Computed values

Task: estimate the HSEsol result for IrRhTi (space group P2/c).
Answer: density of states within about 0.4 eV of the Fermi energy 0.443 states/eV per atom